DFT results

With a mean-field microkinetic model on optB88-vdW//rev-vdW-DF2 (worse than guessing on published processes), we obtain for thermal ALD of iridium on Ir(111) with IrCl3 as the precursor, followed by O2 and then CH3OH (doses: 10 Pa for 2 s then 100 Pa for 10 s then 100 Pa for 10 s, with 5 s purges) (remark: this model missed its lab check; no growth of Ir, with solid IrO2 favoured; that may be false, as this functional puts deposition too far uphill) a net number of Ir atoms deposited per unit area per cycle at 100 °C of 0.00 atoms/nm² and a net number of Ir atoms deposited per unit area per cycle at 200 °C of 0.00 atoms/nm².